{"formula": "MgBrI", "sg": "P3m1", "case": "-1.6% uniaxial strain along [11-20]", "xc": "PET-MAD-S 1.6+D3(BJ) (machine-learned potential)", "softest optical mode frequency at q = 0 (negative if unstable) [cm⁻¹]": 80.06}
{"formula": "Cu2SnO3", "sg": "Cc", "xc": "PBE", "remark": "doubtful: the gap is so narrow that the bands may be inverted", "directionally averaged hole effective mass (harmonic mean) [m_e]": 5.324}
{"formula": "wurtzite CdO", "xc": "HSEsol", "calculated bandgap energy [eV]": 1.00, "experiment": "CdO (phase not stated): band gap = 0.84 eV (low-temperature data where available)"}
{"formula": "CaGdNi8B2", "sg": "P6/mmm", "xc": "PBE+U", "E_f [eV/atom]": -0.37}
{"formula": "orthorhombic O5 Ta1 V1", "sg": "Cmmm", "xc": "PBE", "average DOS within approximately ±0.4 eV of the Fermi level [states/eV per atom]": 0.163}
{"formula": "tetragonal Al8 Co1 Cu2 Ti1", "sg": "P422", "xc": "PBEsol", "volume [A^3/atom]": 15.0}
{"formula": "trigonal Ni2 Pt1", "sg": "P-3m1", "xc": "LDA", "average DOS within approximately ±0.2 eV of the Fermi level [states/eV per atom]": 1.655, "mean carrier speed at the Fermi energy [10⁵ m/s]": 2.784, "spin polarisation of the electronic states near the Fermi level [%]": -71.66, "largest local magnetic moment (spin contribution) [μ_B]": 0.707}
{"formula": "tetragonal Al2 Bi1 La1 O6", "sg": "I-42m", "case": "-1% uniaxial strain parallel to [001]", "xc": "r2SCAN", "volume [A^3/atom]": 10.8}
{"formula": "orthorhombic B2 Co1 Mn1", "sg": "Pmn21", "case": "uniaxial strain ∥ [001]: +2.4%, transverse dimensions constant", "xc": "PBE", "average DOS within approximately ±0.2 eV of the Fermi level [states/eV per atom]": 0.509, "spin polarisation of the electronic states near the Fermi level [%]": -48.48, "largest local magnetic moment (spin contribution) [μ_B]": 1.861, "ΔE vs. the undeformed cell [meV atom⁻¹]": 6.435, "axial stress under uniaxial loading (tensile positive) [GPa]": 10.54}
{"formula": "monoclinic Cd2 N4 W1 Zn1", "sg": "Pc", "xc": "PBEsol", "directionally averaged hole effective mass (harmonic mean) [m_e]": 1.261}
{"formula": "monoclinic Cd1 S2 Zn1", "sg": "Pm", "xc": "PBE0@PBE", "calculated lowest direct band-gap energy E_dir [eV]": 3.168}
{"formula": "cubic Ba2 Bi1 O6 Ta1", "sg": "Fm-3m", "case": "cell parameters taken from Pb2BiTaO6", "xc": "r2SCAN", "directionally averaged hole effective mass (harmonic mean) [m_e]": 0.347}